We ran HSE on ZrIn2Ga [P4/mmm] and found that its calculated E_g is 0.00 eV.

When ordered Cs₀.₅K₀.₅AlPb [P4mm] is calculated with SevenNet-0 (machine-learned potential), the average volume per atom is 37.6 Å³ per atom.

We ran optB88-vdW on ordered Ba₀.₅Ca₀.₅AgZn [P3̄m1] and found that its ΔH_f is -0.35 eV atom⁻¹.

When MgZrIrCu [F4̄3m] is calculated with GGA-PBEsol, the calculated E_g is 0.00 eV.

When Ge₃Si₂C [P3m1] is calculated with PET-OMat-S (machine-learned potential), the average volume per atom is 18.6 Å³ per atom.

We ran PBEsol+D3 on I3F [Cmc21] and found that its average volume per atom is 33.2 Å³ per atom.

We ran MACE-MPA-0 (machine-learned potential) on Be₂Cd₃Se₂Te₃ [Imm2] (at 2 GPa) and found that its average volume per atom is 27.0 Å³ per atom.

We ran LDA (VWN) on Y₂LiSi₂ [P4/mbm] and found that its calculated E_g is 0.00 eV.

We ran GGA-PBEsol on LiBSe₂ [I4̄2d] and found that its average volume per atom is 17.4 Å³ per atom.

When GaAlBSb₃ [C222₁] is calculated with PET-MAD-S 1.6 (machine-learned potential), the lowest zone-centre optic mode frequency (negative when imaginary) is 69.91 1/cm, the mean phonon thermal conductivity κ_ph at a temperature of 300 K is 31.49 W m-1 K-1 and the average κ_L at 300 K (isotopically pure) is 32.34 W m-1 K-1.

We ran EAM (force field) on Ti₃Mo₂ [R3̄m] and found that its average volume per atom is 16.8 Å³ per atom.

When In₃Ga₂AlSb₆ [P4̄m2] is calculated with GGA-PBEsol, the ΔH_f is -0.08 eV atom⁻¹.

We ran r2SCAN+SOC on SnSi₃CGe₃ [R3m] and found that its average volume per atom is 19.9 Å³ per atom.

We ran BEEF-vdW on ordered Sr₀.₅Ca₀.₅Au [Amm2] and found that its average volume per atom is 29.0 Å³ per atom.

We ran HSE on Ag₂Cu [P4/nmm] and found that its D(E) averaged from about 0.2 eV below to about 0.2 eV above E_F is 0.225 states/eV per atom.

We ran HSE on KMgCuS2 [P2/c] (+1.5% shear strain between [001] and [010]) and found that its calculated E_g is 3.67 eV.